- amorphous TiO2 with 4.1 OH per nm², carrying the product of O-H* + MoF6 → O-MoF5* + HF (with that O pulled off the surface in the product's settled form), reaction MoOF5* + H2 → MoHOF4* + HF, A = 1.46 nm² per cell: r2SCAN+rVV10 (remark: one patch of a glass that a learned potential made; the precursor's own reaction is doubtful; the reference surface relaxed to a lower form; the surface rearranged as it relaxed) length of the new Mo-H bond in the product 1.69 Å